First-principles data

Compound  Symmetry  System  Method  Remark  Energy of formation [eV/atom]  measured
SiTi  Cmmm  -  r2SCAN  -  -0.53  SiTi (Pnma): formation enthalpy = -39.2 kcal/mol (298 K)
ordered Hf0.5Zr0.5NbSi4  Imm2  -  PBEsol  -  -0.59  -
HfMoS4  P2/m  -  PBE+D3(BJ)  -  -1.13  -
InSbSeTe2  -  sheet  PBE  -  -0.25  -
ordered SnS0.5Se0.25Te0.25  C2/m  -  LDA  -  -0.52  -
ZrMo3Te8  Pm  -  vdW-DF-cx  doubtful: it includes the strain energy of another functional's geometry  -0.32  -
Fe2Ni2Ru  R-3m  -  PBEsol  -  0.10  -
GaAl2N2As  P21  -  PET-OMat-S (machine-learned potential)  -  -0.70  -